Computed values

At the LDA level, Si4Ge2SnC (Cm) (remark: doubtful: it includes the strain energy of another functional's geometry) shows a formation energy referenced to the Cm phases of Si2GeSn and Si2GeC of 143.4 meV/atom.